First-principles data

gamma-Ge3N4 | DD-RSH-CAM with spin-orbit coupling | calculated band gap 3.8 eV
V5O20P3 (P4/n, no. 85) | r²SCAN+rVV10 (remark: no self-trapped carrier was found) | electron self-trapping energy 0.00 eV
MgK2P2S6 (P2_1/c, no. 14) | r²SCAN+rVV10 | enthalpy of formation -1.0 eV/atom
AlPtSc (Pnma, no. 62) | r²SCAN, from the Fermi surface | directionally averaged Drude plasma energy 3.74 eV
(102) Be2SiC2 surface (P4_2/nmc, no. 137) | r²SCAN+rVV10 | surface energy per unit area 1.9 J/m2
ZnCdTh2As2N2 (Pccm, no. 49) | HSE06 | calculated band gap 1.4 eV
ZrHfSe4 (P2/m, no. 10) | HSE06 | calculated band gap 1.0 eV
Cu3Be2B3Te8 (P2221) | r²SCAN+rVV10 | ρ 6.03 g/cc | decomposition energy ΔE_d (compound minus competing phases) 118 meV/atom | atomization energy per atom 3.70 eV/atom
MoNbInO7 (P-3, no. 147) | G0W0@r²SCAN | calculated G0W0 band gap 3.93 eV
(01-15) Cu2Ba2Te surface (R-3m, no. 166) | r²SCAN | surface energy per unit area 0.4 J/m2
Be2Os2SiP (C2, no. 5) | r²SCAN | calculated band gap 0.0 eV
Cr2CuO4 (I4_1/amd, no. 141), ion: O, by: vacancy, directions: 1 | r²SCAN+U (on a learned potential's structures, which DFT didn't relax again where its forces were small, with any size correction from that potential's own relaxations) | E_m(V_O) along the lowest-barrier path 1.41 eV
TcRe3C2 (Pmc2_1, no. 26) | r²SCAN | enthalpy of formation -0.1 eV/atom
CoHfB2O6 (R-3, no. 148) | r²SCAN+U | average volume per atom 10 Å^3/atom
In2S3 (Pbcn) | r²SCAN+rVV10 | net magnetization 0.0 μ_B/atom
BeZnS2 (Pna2_1, no. 33) | HSE06 with spin-orbit coupling where it matters, averaged at 300 K, over all directions | ⟨m_h*⟩ (HSE06) 1.08 m_e
Cu4BaNaKO8 (Amm2, no. 38) | r²SCAN+U | ρ 4.41 g/cc | decomposition energy ΔE_d (compound minus competing phases) 21 meV/atom
AuCuO2 (R-3m, no. 166) | r²SCAN | enthalpy of formation -0.5 eV/atom
VP2O7 (I2_12_12_1, no. 24) | r²SCAN+U | bulk modulus 50 GPa
CuLaO3 (Pm-3m, no. 221) | r²SCAN+U | maximum local magnetic moment 0.77 Bohr magnetons | μ_0M_s 0.00 T | energy by which FM order is favored over the best competing order -137 meV per magnetic atom
Sc5AsS6 (P-1), (-122) surface | r²SCAN | surface energy per unit area 0.6 J/m2
(110) TiO2 surface (C2/m, no. 12), on: anion | r²SCAN+U | H adsorption energy at an anion site 0.05 eV
(110) GaCoSc2 surface (Fm-3m, no. 225) | RPBE (remark: on (110), next to Co and Sc) | RPBE dissociative adsorption energy of CH4 (adjacent fragments) -0.56 eV
SrCa(O2)2 (P2/c) | r²SCAN | average volume per atom 13 Å^3/atom
Sc5PS4 (Immm) | r²SCAN | ρ 3.56 g/cc | decomposition energy ΔE_d (compound minus competing phases) 9 meV/atom | atomization energy per atom 5.59 eV/atom | DOS(E_F) 0.47 per eV per atom
Hf5Ge3B (P6_3/mcm, no. 193) | PBEsol | bulk modulus 151 GPa
Ni4GeAs3 (P6_3/mmc, no. 194) | r²SCAN | net magnetization 0.0 μ_B/atom
Bi2Ti2O7 (Ima2) | r²SCAN | average volume per atom 13 Å^3/atom
Ta16CsC8P4S8 (P-6m2, no. 187) | r²SCAN | enthalpy of formation -1.0 eV/atom
TeO2F2 (P2_1/c, no. 14) | r²SCAN | ρ 5.08 g/cc | decomposition energy ΔE_d (compound minus competing phases) -5 meV/atom | atomization energy per atom 3.47 eV/atom
MgOHF (P-3m1, no. 164) | r²SCAN+rVV10, without spin-orbit coupling, over all directions | average electron effective mass 0.54 m_e
MnN (P4/mmm) | r²SCAN | enthalpy of formation -0.6 eV/atom